Hf2Pd2GaBi in I-42d by r2SCAN => mean net atomic charge of Hf from Bader analysis 1.71 e, mean net atomic charge of Pd from Bader analysis -1.45 e, mean net atomic charge of Ga from Bader analysis -0.11 e, mean net atomic charge of Bi from Bader analysis -0.41 e
magnesium cobalt phosphide Mg4Co7P6 in Im-3m, no. 229 by r2SCAN => cobalt 3d occupation number per atom 8.1, cobalt 3d band centre (filled states only, Fermi level at zero) -1.98 eV, phosphorus 3p occupation number per atom 4.0, phosphorus 3p band centre (filled states only, Fermi level at zero) -4.90 eV
C26H20N4O18Tb2 in P-1, no. 2 by r²SCAN+rVV10 shifted to the HSE06 gap => refractive index in the long-wavelength limit 1.78, electronic dielectric constant 3.18, refractive index at 589 nm 1.83, long-wavelength refractive-index anisotropy 0.367, 589 nm birefringence 0.417, Abbe coefficient 21
intermetallic Mg2ZnAl2 in C2/c, no. 15 by r2SCAN => g(EF) 0.31 per eV per atom